VWIr<sub>2</sub> [Imma, #74] by r2SCAN => volumetric mass density 17.90 g/cm3, mean nearest-neighbour distance 2.559 angstrom, cell parameter a 5.564 angstrom, b lattice parameter 6.762 angstrom, unit-cell edge length c 6.108 angstrom, mean bond length at the V site for 11-fold coordination 2.690 angstrom
BaCa<sub>2</sub>As<sub>2</sub>O<sub>8</sub> [R-3, #148], neutral vacant oxygen site (2-fold site), 26 atoms/cell by DD-RSH-CAM => calculated largest eigenvalue gap in the neighborhood of the Fermi level 5.918 eV, calculated HOMO-LUMO energy gap ΔE<sub>HL</sub> 5.918 eV
In<sub>4</sub>Ga<sub>3</sub>Sb<sub>7</sub> [R3, #146], tellurium replacing antimony (site 2 of 3), sublattice concentration 1/14 by r²SCAN+rVV10+SOC (remark: doubtful: it includes the strain energy of another functional's geometry) => energy of substitution 0.05 eV
MoSi2-type Cr<sub>2</sub>Al, gallium replacing aluminum, sublattice concentration 1/9 by r2SCAN => cell parameter a 2.931 angstrom, unit-cell edge length c 8.615 angstrom, doped-site bond distance d<sub>avg</sub>, averaged over the 14 nearest neighbours 2.720 angstrom, relative change in mean atomic volume -0.111 %
ordered In<sub>0.625</sub>Ga<sub>0.375</sub>Te<sub>0.5</sub>Se<sub>0.5</sub> [Cm, #8] by PET-MAD-S 1.6+D3(BJ) (machine-learned potential) => bulk elastic modulus 24 GPa
ordered In<sub>0.6</sub>Ga<sub>0.4</sub>P<sub>0.4</sub>Sb<sub>0.6</sub> [R3m, #160] by PBEsol => mean atomic volume 28.5 Å3/atom
Sc<sub>3</sub>Ru<sub>2</sub>Pt [P-3m1, #164] by HSE06 => near-Fermi-level density of states (DOS, window half-width ≈ 0.4 eV) 0.333 states/eV per atom
IrCuB(100) surface [Fdd2, #43], 8.6 Å thick by LDA => WF 5.09 eV
Ba2Ag4Bi3Sb [P-4m2], neutral Ba vacancy, 30-atom cell by r2SCAN => near-Fermi-level density of states (DOS, window half-width ≈ 0.4 eV) 0.402 states/eV per atom
MgCdSn2O6 [R3] by r2SCAN => bulk elastic modulus 153 GPa
stannite Cu<sub>2</sub>ZnSnS<sub>4</sub>, rhenium replacing tin, sublattice concentration 1/5 by mBEEF => calculated largest eigenvalue gap in the neighborhood of the Fermi level 0.226 eV, calculated HOMO-LUMO energy gap ΔE<sub>HL</sub> 0.226 eV
Ta<sub>3</sub>WMn<sub>2</sub>, film, in (101) orientation,, film thickness ~12 Å, {310}-oriented with respect to the parent cubic axes, Fe in place of the outermost Mn by PBEsol => magnetization M 0.12 μB/atom
SrCu [Pnma, #62], neutral vacant strontium site (site 2 of 2), 32 atoms/cell by HSE06 => near-Fermi-level density of states (DOS, window half-width ≈ 0.4 eV) 0.477 states/eV per atom
CaNi<sub>6</sub>As<sub>4</sub> [P-6m2, #187], zinc replacing nickel (11-fold site), sublattice concentration 1/18 by rMS-RPBEl => near-Fermi-level density of states (DOS, window half-width ≈ 0.4 eV) 0.554 states/eV per atom
Pt<sub>2</sub>ZnSi<sub>2</sub>(110) surface [C2/m, #12], 8.2 Å thick by r2SCAN (remark: doubtful: it includes the strain energy of another functional's geometry) => surface energy σ 1.33 J/m²
Sc<sub>4</sub>Sb<sub>2</sub>PS [Cmmm, #65] by LDA => near-Fermi-level density of states (DOS, window half-width ≈ 0.4 eV) 0.349 states/eV per atom